Simulation summary

compound, symmetry, case, method, result
HfZrN2, No. 123, "W_Zr defect, site fraction 1/8", GGA-PBE, "unit cell dimension a 3.216 Å; lattice parameter c 4.550 Å; doped-site bond distance d_avg, averaged over the 6 nearest neighbours 2.264 Å; change in average atomic volume -1.134 %"
SnO2, No. 65, "Bi_Sn defect (site 2 of 2), (110)-oriented, in-plane biaxial strain of +1%, 1 of 8 sites doped", GGA-PBEsol, "unit cell dimension a 6.826 Å; unit-cell edge length b 6.801 Å; lattice parameter c 3.238 Å; doped-site bond distance d_avg, averaged over the 6 nearest neighbours 2.179 Å; change in average atomic volume 1.527 %"
Ga5AlP6, P3m1, "Sn substituting for Ga (site 1 of 5), 5% Sn", GGA-PBE, "unit cell dimension a 3.904 Å; lattice parameter c 19.21 Å; doped-site bond distance d_avg, averaged over the 4 nearest neighbours 2.534 Å; change in average atomic volume 1.357 %"
Bi3SbSe3Te3, -, "I_Se defect (next to 3 Bi) in a sheet, site fraction 1/6", r²SCAN, "unit cell dimension a 4.392 Å; unit-cell edge length b 7.406 Å; thickness d from the bottommost to the topmost atom 7.564 Å; doped-site bond distance d_avg, averaged over the 3 nearest neighbours 3.266 Å; areal strain based on area per atom 3.562 %"